Q: What does HSE06 give for interstitial Cr in zinc-blende GaP in F-43m (remark: a lower state may be missing; this method missed its lab check)?
A: The minimum stable charge state is 0.00 e.

Task: estimate the HSE06 result for interstitial Ta (Ta_i) in c-BN (remark: a lower state may be missing; a further charge may be stable; this method missed its lab check).
Answer: minimum stable charge state -1 e

Task: estimate the r2SCAN with HSE06 band edges result for interstitial Si (Si_i) in CuAu-ordered GaAlAs2 in P-4m2, tetragonal (an ordered alloy) (remark: a further charge may be stable; a lower state may be missing).
Answer: minimum stable charge state 0.00 e

Task: estimate the HSE06 result for interstitial F (F_i) in rutile GeO2 in P4_2/mnm, tetragonal (remark: a lower state may be missing; a further charge may be stable; this method missed its lab check).
Answer: minimum stable charge state -1 e

Q: What does r2SCAN with HSE06 band edges give for a substitutional Ag impurity at the Hf site (Ag_Hf) in polar orthorhombic HfO2 in Pca2_1, orthorhombic?
A: The minimum stable charge state is -3 e.

Task: estimate the DD-RSH-CAM result for interstitial Zn (Zn_i) in GaAl7N8 in Cm, monoclinic (an ordered alloy) (remark: a charge may not be stable; a lower state may be missing; this method missed its lab check).
Answer: minimum stable charge state -2 e

Task: estimate the r2SCAN+rVV10 with HSE06 band edges result for interstitial Ti (Ti_i) in rhombohedral Sb2Te3 in R-3m, rhombohedral (remark: a lower state may be missing; a further charge may be stable; this method missed its lab check).
Answer: minimum stable charge state 0.00 e

Q: What does r2SCAN with HSE06 band edges give for interstitial As (As_i) in rutile MgF2 (remark: a lower state may be missing)?
A: The minimum stable charge state is -3 e.

Q: What does r2SCAN with HSE06 band edges give for interstitial Cr (Cr_i) in α-Al2O3 (remark: a lower state may be missing; a further charge may be stable)?
A: The minimum stable charge state is 0.00 e.

Q: What does DD-RSH-CAM give for C on N's site in ScAl7N8 in Cm (an ordered alloy, on the 4b site with 3 Al + 1 Sc neighbours at a mean 1.91 Å) (remark: a further charge may be stable; this method missed its lab check)?
A: The minimum stable charge state is -1 e.

Q: What does HSE06 give for a substitutional C impurity at the Ge site (C_Ge) in cristobalite-like GeSe2 in I-42d, tetragonal (remark: a further charge may be stable; the carriers may be the host's own)?
A: The minimum stable charge state is -2 e.

Task: estimate the DD-RSH-CAM result for a substitutional O impurity at the F site (O_F) in cubic CaF2 (remark: a further charge may be stable; this method missed its lab check).
Answer: minimum stable charge state -1 e

Q: What does DD-RSH-CAM give for a substitutional Cu impurity at the Mg site (Cu_Mg) in normal spinel MgAl2O4 (remark: a further charge may be stable; this method missed its lab check)?
A: The minimum stable charge state is -1 e.

Q: What does DD-RSH-CAM give for interstitial Si (Si_i) in zinc-blende GaSb (remark: a lower state may be missing; a charge may not be stable; a further charge may be stable; this method missed its lab check)?
A: The minimum stable charge state is -1 e.

Task: estimate the DD-RSH-CAM result for a substitutional H impurity at the N site (H_N) in Al7BN8 in Cm, monoclinic (an ordered alloy, on the 2a site with 1 B + 3 Al neighbours at a mean 1.83 Å) (remark: the carriers may be the host's own; a charge may not be stable).
Answer: minimum stable charge state -2 e

Task: estimate the DD-RSH-CAM result for a substitutional Pd impurity at the Si site (Pd_Si) in β-Si3N4 in P6_3/m, hexagonal.
Answer: minimum stable charge state -4 e

Q: What does r2SCAN with HSE06 band edges give for a substitutional Nb impurity at the Al site (Nb_Al) in zinc-blende AlAs in F-43m, cubic?
A: The minimum stable charge state is 0.00 e.

Q: What does r2SCAN+rVV10 with HSE06 band edges give for interstitial C (C_i) in wurtzite CdS (remark: a lower state may be missing)?
A: The minimum stable charge state is 0.00 e.

Q: What does r2SCAN with HSE06 band edges give for interstitial P in YAG (Y3Al5O12) in Ia-3d (remark: a lower state may be missing; the guest may have taken a host atom's site)?
A: The minimum stable charge state is -3 e.

Task: estimate the HSE06 result for a substitutional Mo impurity at the Nb site (Mo_Nb) in zeta-Nb2O5 (remark: a charge may not be stable).
Answer: minimum stable charge state -3 e

Q: What does r2SCAN with HSE06 band edges give for Ag on Si's site in 3C-SiC in F-43m?
A: The minimum stable charge state is -1 e.

Q: What does DD-RSH-CAM give for a substitutional Sc impurity at the Hf site (Sc_Hf) in HfZrO4 in Cmmm, orthorhombic (remark: a lower state may be missing; a further charge may be stable; this method missed its lab check)?
A: The minimum stable charge state is -1 e.

Q: What does r2SCAN with HSE06 band edges give for interstitial F (F_i) in YAl3N4 in Cm, monoclinic (an ordered alloy) (remark: a lower state may be missing; a further charge may be stable)?
A: The minimum stable charge state is -1 e.

Task: estimate the HSE06 result for a substitutional H impurity at the As site (H_As) in zinc-blende GaAs (remark: a charge may not be stable).
Answer: minimum stable charge state -2 e